Calculated properties

Within r2SCAN with semicore states, an O atom (bonded to 2 In and 2 Zn at 1.92 to 2.12 Å) in amorphous InGaZnO4 of low density (5.53 g/cm³) (defect-free, quenched sample 2) (remark: such values missed their lab check; a learned potential made the glass) is found to have a C_Q (e²qQ/h) of ¹⁷O of -1.50 MHz.